At the PBEsol+D3 level, substitutional magnesium on the indium site in In1 K2 Na1 P2 (C2/c) (sublattice concentration 1/4) (remark: doubtful: the moment doesn't fit the electron count, so bands are partly filled on this k-mesh) shows a total spin magnetic moment of the cell of 0.668 Bohr magnetons and a maximum spin magnetic moment on a single atom of 0.127 Bohr magnetons.
According to DFT-PBE, substitutional sulfur on the nitrogen site (site 2 of 4) in alpha-silicon nitride (P31c) (sublattice concentration 1/16) has a total spin magnetic moment of the cell of 0.968 Bohr magnetons and a maximum spin magnetic moment on a single atom of 0.042 Bohr magnetons.
At the DFT-r2SCAN level, substitutional nitrogen on the oxygen site (4-fold site) in M'-type yttrium tantalate (x_N = 12.5%) shows a total spin magnetic moment of the cell of 1 Bohr magnetons.
According to vdW-DF-C09, neutral magnesium on the selenium site in kieserite-type MgH2SeO5 (36 atoms/cell) has a total spin magnetic moment of the cell of 4 Bohr magnetons and a maximum spin magnetic moment on a single atom of 0.923 Bohr magnetons.
According to DFT (LDA), neutral interstitial hydrogen in boron nitride (BN) (P-6m2) (36 atoms/cell) (remark: doubtful) has a total spin magnetic moment of the cell of 0.089 Bohr magnetons and a maximum spin magnetic moment on a single atom of 0.017 Bohr magnetons.
At the AM05 level, a neutral silicon vacancy (next to 3 Ge and 1 Si) in Ge1 Si1 (Pmm2) (32 atoms/cell) shows a total spin magnetic moment of the cell of 0.037 Bohr magnetons and a maximum spin magnetic moment on a single atom of 0.004 Bohr magnetons.
According to DFT-PBE, substitutional nitrogen on the oxygen site in beta-tellurium trioxide (sublattice concentration 1/24) has a total spin magnetic moment of the cell of 1 Bohr magnetons.
At the PBEsol+D3(BJ) level, substitutional sulfur on the nitrogen site in Cs1 F1 La1 N1 (R3m) (sublattice concentration 1/7) (remark: doubtful) shows a total spin magnetic moment of the cell of 0.488 Bohr magnetons and a maximum spin magnetic moment on a single atom of 0.013 Bohr magnetons.